DFT results

Within SCAN, ZnSn2GeO4 in Cm is found to have an electron effective mass m* of 1.47 mₑ.
lithium thiophosphate (Li3PS4) in I-42m was studied in optB88-vdW, where its electron effective mass m* equals 1.03 mₑ.
Within PBE+D3(BJ), calcium carbonate (CaCO3) in Pnma (+1% biaxial strain parallel to (010)) is found to have an electron effective mass m* of 1.40 mₑ.
LiAuO in Fddd was studied in DFT-PBEsol, where its electron effective mass m* equals 1.26 mₑ.
WMo3S3Te5 in Pm (+1.6% biaxial strain in the (001) plane) was studied in DFT (r2SCAN), where its electron effective mass m* equals 0.64 mₑ.
Within DFT-PBEsol, scotlandite (lead sulfite) (+1.5% biaxial strain parallel to (010)) is found to have an electron effective mass m* of 0.64 mₑ.
Within DFT-PBE, La2S2Te in I4/mmm (remark: doubtful) is found to have an electron effective mass m* of 0.41 mₑ.
Within DFT (r2SCAN), the cadmium zinc selenide CdZnSe2 in P-4m2 (+3% biaxial strain parallel to (001)) is found to have an electron effective mass m* of 0.11 mₑ.
Within DFT (r2SCAN), Ge5SiN8 in I-4 (+2% biaxial strain parallel to (001)) is found to have an electron effective mass m* of 0.25 mₑ.
Within optB88-vdW, the scandium thallium sulfide ScTlS2 in P63/mmc (sheared by +5.4% between the [0001] and [1-100] axes) is found to have an electron effective mass m* of 0.99 mₑ.
W3MoSe6Te2 in P3m1 (+0.75% biaxial strain in the (0001) plane) was studied in PBE+D3(BJ), where its electron effective mass m* equals 0.55 mₑ.
Within DFT (LDA), TiSi5N8 in I-4 (at p = 6 GPa) (remark: doubtful) is found to have an electron effective mass m* of 2.73 mₑ.
Ga4PAs3 in Amm2 was studied in DFT (r2SCAN), where its electron effective mass m* equals 0.08 mₑ. Experiment gives GaP0.25As0.75 (alloy, F-43m) an electron mass of 0.15 m_e (5.7e+18 carriers per cm³, 300 K, n-type, reflectivity and Faraday rotation).
Within DFT-PBE, the aluminum gallium arsenide Al3Ga4As7 in R3m is found to have an electron effective mass m* of 0.04 mₑ.
Within DFT-PBEsol, GaAl4P4As in R3m (at 6 GPa) is found to have an electron effective mass m* of 0.31 mₑ.
Within DFT-PBE, the indium gallium aluminum phosphide InGaAlP3 in Cm (at p = 4 GPa) (remark: doubtful) is found to have an electron effective mass m* of 0.35 mₑ.